DFT results

the reaction CCHCH2CCCH2CH2CO* → CCHCHCCCH2CH2CO* + H* on Ru(0001)
functional: RPBE//rev-vdW-DF2
remark: not checked against measurements
ΔrE for separately adsorbed species: -0.09 eV

amorphous Al₂SiO₅ network, reaction Si-O + NH3 → Si-NH2 + H-O of one molecule with one Si-O bond, at one 1.61 Å bond picked as typical, with the attacked Si bonded to 4 O, and the leaving O to 1 Si and 1 Al at an angle of 150° to the bond
functional: rev-vdW-DF2 on r2SCAN+rVV10 geometries
remark: barely checked against measurements; a learned potential made the glass; other bonds change too; probably about 0.2 eV too low, to judge by coupled cluster on molecules; the search is unsure in glasses with a metal; the highest of 2 saddles; includes the molecule's move from another atom, where it may react more easily; the attacked bond doesn't fully break; a higher saddle may lie on the way
transition-state energy above the molecule's lowest state beside the bond: 0.99 eV

an isolated pair of neutral In and Cs atoms, lowest electronic state found, relative to the separate atoms
functional: scalar-relativistic ωB97M-V
remark: not checked against measurements
interaction potential at an internuclear distance of 0.35 Å: 9704.9 eV
interaction potential at an internuclear distance of 0.4 Å: 6794.2 eV
interaction potential at an internuclear distance of 0.45 Å: 4906.4 eV
interaction potential at an internuclear distance of 0.5 Å: 3625.3 eV
interaction potential at an internuclear distance of 0.6 Å: 2038.6 eV
interaction potential at an internuclear distance of 0.7 Å: 1204.0 eV

short-circuited metal-insulator-metal stack (metal: Pt(111), insulator: wurtzite Al₀.₆₇Sc₀.₃₃N(0001)), 8 cation planes thick, ordered alloy with zigzag chains of the rarer cation, fcc Pt strained to fit the film, abrupt single-domain model
functional: HSE06 band edges on the r2SCAN+rVV10 line-up
remark: this method missed its lab check
φBn at the interface where P points from the electrode into the film: 2.21 eV
electron barrier height for polarization directed toward the interface: 2.56 eV
p-type Schottky barrier with polarisation pointing away from the interface: 2.05 eV
EF − EV at the interface that the polarisation points towards: 1.70 eV

tetragonal (P42/nmc) Hf₀.₅Zr₀.₅O₂ doped with Mg on 3.12% of the cation sites, with compensating vacancies on 1.56% and uncompensated vacancies on 3.12% of the O sites, stress-free, one quasi-random Zr16Hf15MgO61 cell
functional: r2SCAN+rVV10
remark: this method missed its lab check; the tetragonal cell is distorted, and is tetragonal only on average; the cell is held, and may deform if free
mean strain-clamped static permittivity, electronic plus ionic: 33.6
minimum principal value of the static relative permittivity tensor at fixed strain: 20.5
intermediate principal static dielectric constant at constant strain: 37.5
maximum principal value of the clamped static dielectric tensor (constant strain): 42.7

otherwise H-terminated Si(001)-2×1, band of the symmetric Ge-H stretch of GeH3 bonded to Si (2 modes per cell) at the reacting site after the step Ge2H6(g) → GeH3* + GeH3* (at the two atoms of one dimer (bare Si and bare Si)), 2.4 nm² cell
functional: PBEsol
remark: not checked against measurements; the product may have lower forms
IR band intensity per simulation cell (electric field along the surface normal): 44 km/mol

a-InGaZnO₄ obtained at a quenching rate of 3 K ps⁻¹, O atom (bonded to 2 In and 1 Zn; 2.66 Å from the defect) at interstitial H (charge -1; as H on metal; nearest metals Zn at 1.6 Å, Zn at 1.7 Å, Ga at 2.7 Å, In at 2.9 Å and In at 3.3 Å)
functional: HSE06 on r2SCAN geometries
remark: such values missed their lab check; a learned potential made the glass; usually not the lowest form at this charge
NQCC C_Q for ¹⁷O: 4.91 MHz

pair of neutral Zn and Hf atoms in vacuum, lowest electronic state found
functional: scalar-relativistic r2SCAN
energy of the next electron configuration found above the lowest at 1.3 Å separation: 0.33 eV
energy of the next electron configuration found above the lowest at 1.4 Å separation: 0.32 eV
energy of the next electron configuration found above the lowest at 1.5 Å separation: 0.30 eV
energy of the next electron configuration found above the lowest at 1.6 Å separation: 0.31 eV
energy of the next electron configuration found above the lowest at 1.8 Å separation: 0.22 eV
energy of the next electron configuration found above the lowest at 2.2 Å separation: 0.14 eV

HfO₂ (Pca2₁) doped with Ce at 12.5% of the cation sublattice, (111) film at +2% biaxial strain, one quasi-random Hf28Ce4O64 cell, single domain, axis 1 the long one and 3 along the polarization as counted from fluorite
functional: LDA
remark: not checked against measurements
elastic stiffness C11: 337 GPa
elastic stiffness C22: 385 GPa
elastic stiffness C33: 379 GPa
elastic stiffness C23: 132 GPa
elastic stiffness C13: 110 GPa
elastic stiffness C12: 134 GPa

splitting of chemisorbed AlHI₂ into adsorbed AlHI and an iodine adatom on Al-terminated Al₃Ta(110)
functional: harmonic transition-state theory on RPBE//rev-vdW-DF2
200 °C forward rate constant, log10(k/s⁻¹): 6.8
300 °C forward rate constant, log10(k/s⁻¹): 7.8
400 °C forward rate constant, log10(k/s⁻¹): 8.5
log10 of the reverse reaction rate per site in s⁻¹ at unit coverages and 300 °C: 10.9
log10 of the probability of reaction per surface impingement from the gas at 300 °C: 0.0

dehydrated a-SiO₂ (strained, exposed Si sites, 1.4 free OH nm⁻²), Cl atom (bonded to Zr; one of 4 alike) of intact adsorbed ZrCl4, coverage 0.69 per nm²
functional: r2SCAN ΔSCF on r2SCAN+rVV10 geometries
remark: its lab check passed, but had no case like this; one small patch, and a learned potential made the glass; the surface is metastable, as it has a lower form; at best metastable, as a reacted form is lower
BE(Cl 2p3/2) relative to E_vac of the surface prior to adsorption (single-line experimental calibration): 204.69 eV

pair of neutral Mn and Ge atoms in vacuum, lowest electronic state found, relative to the separate atoms
functional: scalar-relativistic Hartree-Fock
remark: not checked against measurements
interaction potential at an internuclear distance of 2 Å: 1.259 eV
interaction potential at an internuclear distance of 2.2 Å: -0.139 eV

amorphous Al₂O₃ surface with F at an areal density of 7.2 atoms/nm², Al atom (bonded to 2 C, and to F of the surface) of intact adsorbed AlEt3, coverage 0.90 per nm²
functional: r2SCAN ΔSCF on r2SCAN+rVV10 geometries
remark: its lab check passed, but had no case like this; one small patch, and a learned potential made the glass; the surface is metastable, as it has a lower form; partly dissociated, with a bond stretched by over 18%; its calibration, in a metal, may not carry over; a bond of the surface opens
BE(Al 2p3/2) relative to E_vac of the surface prior to adsorption (single-line experimental calibration): 80.36 eV

MgAl₂ in I4₁/amd, No. 141
functional: r2SCAN
remark: not checked against measurements
λep: 0.460
λtr (∥ a): 0.409
transport electron-phonon coupling strength λtr for current along c: 0.417
ωln (log-averaged phonon frequency): 22.6 meV

Mo segregated at the Σ9 (114)[11̄0] symmetric tilt grain boundary in bcc W, substituting for W 1.4 Å from the boundary plane, one solute atom per 0.85 nm²
functional: r2SCAN
remark: this method missed its lab check
solute segregation energy, referenced to a substitutional site in bulk W (negative values favour segregation): -0.08 eV

single Cu adatom on Mo(110) with 0.25 ML Sn substituted into the top layer
functional: r2SCAN+rVV10
remark: this method missed its lab check on metal adatoms; the added element's arrangement is assumed
Ead, free-atom reference (negative for exothermic adsorption): -3.459 eV

gas-phase CO⁺ formation via e⁻ + Mn(CO)₂ → Mn(CO) + CO⁺ + 2e⁻
functional: B2GP-PLYP-D3(BJ)//ωB97X-D3(BJ)
remark: not checked against measurements; spin-contaminated; a ligand is only loosely held, with no true bond
thermochemical threshold at 0 K: 14.54 eV

gas-phase dissociative ionization e⁻ + In(MeCp)Me2 → InMe2⁺ + MeCp + 2 e⁻
functional: r2SCAN-D4//ωB97X-D3(BJ)
remark: not checked against measurements
thermochemical threshold at 0 K: 8.23 eV

the reaction I2* → 2 I* on Al/Ni-terminated NiAl(110)
functional: harmonic transition-state theory on RPBE//rev-vdW-DF2
remark: no saddle, as the path falls straight to the products; a reactant or product has no intact minimum
log10 of the reverse reaction rate per site in s⁻¹ at unit coverages and 300 °C: 5.5

crystalline BBr₃, molecular crystal, space group P63/m, 2 formula units per primitive cell
functional: rev-vdW-DF2
remark: this method missed its lab check on differences between like compounds
zero-point contribution to ΔH_sub: -1.2 kJ/mol

TiO₂ (anatase, 8 f.u.) with Ti partially replaced by 2 Y and 1 Mo, lowest arrangement found, stress-free, space group P1, the ideal anatase cell's axes a ≤ b
functional: r2SCAN+rVV10
remark: not checked against measurements; the anatase cell is partly reconstructed
a: 3.720 angstrom
b-axis length: 3.829 angstrom
unit-cell edge length c: 10.612 angstrom
formula-unit volume: 37.12 Å^3
maximum deviation of the cell angles from 90°: 10.3 degrees

Si dopant on the Al sublattice at the (101̄0)-plane 180° domain wall in wurtzite AlN, the zigzag inversion boundary IDB*, at +2% biaxial strain across the polar axis, charge +1, one defect per 93 Å² of wall
functional: r2SCAN+rVV10
remark: not checked against measurements; uncorrected for its images' field, which can attract the wall
defect–domain-wall binding energy (positive = attractive): 0.078 eV
magnitude of the defect energy difference between the two domains: 0.000 eV

the reaction CH4* → CH3* + H* on Si-terminated HfSi(210) (axes b < c < a)
functional: harmonic transition-state theory on optB88-vdW//rev-vdW-DF2
remark: the same calculation in rev-vdW-DF2 missed its lab check on barriers
200 °C forward rate constant, log10(k/s⁻¹): 1.8
300 °C forward rate constant, log10(k/s⁻¹): 3.6
400 °C forward rate constant, log10(k/s⁻¹): 4.9
log10 of the reverse reaction rate per site in s⁻¹ at unit coverages and 300 °C: 9.7
log10 of the probability of reaction per surface impingement from the gas at 300 °C: -8.1

bare Cu(111) slab, reaction [C4H9S]* + Ru(EtCp)2 → EtCp* + [C4H9S]Ru(EtCp) (Ru(EtCp)2 = bis(ethylcyclopentadienyl)ruthenium) at a full inhibitor layer of butanethiol (bound by BuSH → C4H9S* + ½ H2; 6.1 per nm²), less one molecule per cell,, 1.48 nm² cell, gas at 10 Pa
functional: transition-state theory on r2SCAN+rVV10
remark: not checked against measurements; a higher saddle may lie on the way; an inhibitor lifts off the surface, over an unknown barrier; an unconfirmed saddle; includes a rearrangement of the surface; the top may be a constrained point on the way into the layer; with estimated vibrations
lg(r_net / s⁻¹) per site, competing pathways excluded, T = 150 °C: -27.0
lg(r_net / s⁻¹) per site, competing pathways excluded, T = 250 °C: -21.2
lg(r_net / s⁻¹) per site, competing pathways excluded, T = 350 °C: -17.6

TiO₂ (anatase, 8 f.u.) with Ti partially replaced by 2 In and 2 Sb, lowest arrangement found, stress-free, space group P2221
functional: r2SCAN+rVV10
remark: not checked against measurements
avg. bond distance for In: 2.129 angstrom
minimum bond length around In: 2.101 angstrom
effective co-ordination number of indium: 6
largest In displacement magnitude u_max from ideal positions: 0.03 angstrom
avg. bond distance for Ti: 1.951 angstrom
minimum bond length around Ti: 1.872 angstrom

gaseous In(NEtMe)3⁺, doublet, cation of: tris(ethylmethylamido)indium
functional: ωB97X-D3(BJ)
ZPE correction: 8.998 eV

wet-etch step in which liquid water breaks the Si-H bond of the silicon model cluster Si(SiH₃)₃-H, 3 further explicit waters, in pure water, associative path
functional: ωB97M-V/C-PCM//B3LYP-D4
remark: this method missed its lab check
ΔG‡ at 25 °C (maximum rise in G from the reactants or any prior minimum): 155.5 kJ/mol
log₁₀(k_TST/s⁻¹) per bond (pure H₂O, 25 °C): -14.5

N₂O on clean Rh(111), coverage 1.01 per nm², intact
functional: rev-vdW-DF2
remark: the same calculation in r2SCAN+rVV10 missed its lab check; at best metastable, as a reacted form is lower in r2SCAN+rVV10
adsorption energy (negative if bound): -0.58 eV

unsupported (100) nanosheet comprising 8 cationic layers of t-HfO₂ (P42/nmc), indexed on a 3.6 × 3.6 × 5.2 Å cell, with 2 × (O replaced by 2 F) on each face per 37 Å² cell
functional: r2SCAN+rVV10
remark: not checked against measurements; it may have no barrier to the lower form; only metastable
effective coordination number (ECoN) of cation layer 1, counted from the surface (average of the two surfaces): 5.4
effective coordination number (ECoN) of cation layer 2, counted from the surface (average of the two surfaces): 7.0
effective coordination number (ECoN) of cation layer 3, counted from the surface (average of the two surfaces): 7.0
effective coordination number (ECoN) of cation layer 4, counted from the surface (average of the two surfaces): 6.8

bare AlN(10-10), O atom (in C2H3O2; bonded to C, and to Al of the surface; one of 2 alike) of reacted acetic acid (split into C2H3O2 (on Al) and H (on N)), coverage 1.08 per nm²
functional: HSE06 ΔSCF on r2SCAN+rVV10 geometries
remark: not checked against measurements; other products may be lower
O 1s core-electron binding energy shift (ΔCEBE) relative to O bound to C in an isolated AcOH molecule: -0.34 eV

the gas-phase reaction Fe(EtCp)2 → Fe(EtCp) + EtCp
functional: a collision-limit estimate on ωB97M-V//PBE0-D3(BJ)
remark: not checked against measurements; unsure, as CCSD(T) disagrees; a ground state's spin is unsure
log10(k∞,max/s⁻¹) at 200 °C: -23.9
log10(k∞,max/s⁻¹) at 300 °C: -15.8
log10(k∞,max/s⁻¹) at 400 °C: -10.1

β1-Cu3Al in Fm-3m
functional: r2SCAN + spin-orbit coupling
remark: not checked against measurements; the lattice has imaginary phonons at 295 K in one or more functionals
ρ₀λ figure of merit in the constant-mean-free-path approximation: 7.17 ×10⁻¹⁶ Ω m²